monoclinic PtAu2Sn2Bi2 (C2/m) by r²SCAN → Pt 5d electron count per atom (filled states) 9.0, platinum 5d band centre (filled states only, Fermi level at zero) -3.54 eV, Au 5d electron count per atom (filled states) 9.6, gold 5d band centre (filled states only, Fermi level at zero) -4.87 eV, Sn 5s electron count per atom (filled states) 1.7, tin 5s band centre (filled states only, Fermi level at zero) -7.21 eV